Simulation summary

compound & system & theory & remark & nuclear quadrupole coupling constant C_Q of ⁶⁷Zn [MHz] & quadrupole asymmetry parameter η \\
\hline
low-density amorphous InGaZnO4 (5.53 g/cm³) & Zn atom (bonded to 4 O; 3.47 Å from the defect) at interstitial H (charge +1; as a hydroxyl; nearest metals Zn at 2.3 Å, Ga at 2.4 Å, Zn at 2.8 Å, Zn at 2.9 Å and Zn at 3.1 Å) & DFT-r2SCAN & such values missed their lab check; a learned potential made the glass & -18.3 & 0.77 \\